DFT results

Calculations on Au$_{3}$GeLa in Cm, monoclinic with PET-OMat-S (machine-learned potential) yield a lowest zone-center optical phonon frequency (negative if imaginary) of 37.64 cm^-1.
With PET-MAD-S 1.6 (machine-learned potential), we obtain for AlAsIn$_{3}$N$_{2}$P in P1, triclinic (under uniaxial strain of -3% in the [001] direction) a lowest zone-center optical phonon frequency (negative if imaginary) of 83.35 cm^-1.
Calculations on Hf$_{3}$N$_{3}$Ta in R3m, rhombohedral (constrained to the Hf$_{3}$ZrN$_{3}$ lattice) with DFT-PBEsol yield a lowest zone-center optical phonon frequency (negative if imaginary) of 56.66 cm^-1.
With DFT-PBEsol, we obtain for TaCu2Al in P4/mmm a lowest zone-center optical phonon frequency (negative if imaginary) of 131.2 cm^-1, a ρ$_{ab}$ (phonon-limited, 300 K) of 35.79 micro-ohm cm, a phonon contribution to the c-axis resistivity at 300 K of 22.69 micro-ohm cm, a λ$_{e}$-ph of 0.453 and an average distance an electron travels between collisions at 300 K of 4.132 nm.
Calculations on Ta$_{6}$TiV in P4/mmm, tetragonal with DFT-PBEsol yield a lowest zone-center optical phonon frequency (negative if imaginary) of 77.10 cm^-1, a ρ$_{ab}$ (phonon-limited, 300 K) of 27.61 micro-ohm cm, a phonon contribution to the c-axis resistivity at 300 K of 29.44 micro-ohm cm, a λ$_{e}$-ph of 1.335 and an average distance an electron travels between collisions at 300 K of 1.808 nm.
With DFT (r2SCAN), we obtain for BGa$_{3}$P$_{4}$ in R3m, rhombohedral (under uniaxial strain of -2% in the [0001] direction) a lowest zone-center optical phonon frequency (negative if imaginary) of 71.69 cm^-1.
Calculations on InMnPd$_{2}$ in Fm$\bar{3}$m, cubic with MACE-MPA-0 (machine-learned potential) yield a lowest zone-center optical phonon frequency (negative if imaginary) of 111.4 cm^-1.
With r²SCAN+D3(BJ), we obtain for LuHBr2 in P63/mmc a lowest zone-center optical phonon frequency (negative if imaginary) of 15.39 cm^-1.